GFN1-xTB (tight binding) predicts that GeSi5 (Imm2) has a theoretical E$_{g}$^dir of 0.780 eV.